- amorphous InGaZnO₄ cooled from the melt at 270 K/ps, In atom (bonded to 5 O at 2.09 to 2.13 Å), defect-free, quenched sample 7: r2SCAN meta-GGA (remark: such values missed their lab check, which had only other elements; a learned potential made the glass) quadrupole coupling C_Q of ¹¹⁵In 246 MHz, field-gradient asymmetry η 0.33
- the gas-phase dissociative electron attachment e⁻ + ZnEt(SMe) → ZnEt⁻ + SMe: CCSD(T)//ωB97X-D3(BJ) (remark: not checked against measurements) thermochemical threshold energy at 0 K 2.60 eV